Simulation summary

At the r2SCAN+rVV10 level, the band of the O-H stretch of weakly hydrogen-bonded OH bonded to Si (the higher in wavenumber of 2 such; 2 modes per cell) at the reacting site before the step O-SiMe3* + Al2Me6 → O-Al2Me5* + SiMe4 (earlier: SiMe3(NMe2) binds at O-H and loses NMe2 as HNMe2) on OH-terminated α-cristobalite SiO2(101) with 4.9 single Si-OH groups per nm² (slab model with a cell area of 1.6 nm²) shows a mean length of the stretching bonds of 0.965 Å, a Cartesian force constant between the bond's two atoms (along the bond) of 48.6 eV/Å² and a hydrogen-bond length from H to O of 2.42 Å.